First-principles data

Task: estimate the r2SCAN on HSE06 geometries result for S substituting for C next to a C monovacancy in 4H-SiC [#186] (4H polytype, charge +1, spin 1/2, on the hexagonal site of C and the quasi-cubic site of C, about Cs symmetry, nucleus: Si with 2 C at 2.01 Å, 1 Si at 2.33 Å and 1 S at 2.44 Å, 2.66 Å from the atom with the most spin) (remark: the isotropic part lacks core polarization).
Answer: isotropic ²⁹Si hyperfine coupling a 56.1 MHz and axial ²⁹Si hyperfine coupling b (A∥ = a + 2b) -8.15 MHz

Q: What does PBEsol on HSE06 geometries give for Se at a substitutional site next to Se at a substitutional site in diamond cubic Si (charge +1, spin 1/2, about D3d symmetry, nucleus: Si with 4 Si at 2.35 to 2.37 Å, 2.35 Å from the atom with the most spin, mean of 12 alike) (remark: probably depends on the cell's size; sensitive to the k-mesh; the isotropic part lacks core polarization)?
A: The isotropic ²⁹Si hyperfine coupling a is 2.54 MHz and the axial ²⁹Si hyperfine coupling b (A∥ = a + 2b) is -0.26 MHz.